formula & symmetry & functional & magnetic moment per atom [μB per atom] \\
\hline
orthorhombic CrI$_{2}$ & - & r2SCAN+U+rVV10 & 0.0 \\
Sr$_{2}$TiF$_{7}$ & P2$_{1}$/c, No. 14 & r2SCAN+U & 0.1 \\